DFT results

- L21 HfNi<sub>2</sub>Al, (110) slab, 4.3 Å thick: PBEsol+DMFT largest local d moment surviving at long times in the paramagnet 0.046 μB, largest equal-time local magnetic moment of any d shell 1.007 μB, mass enhancement factor 1.084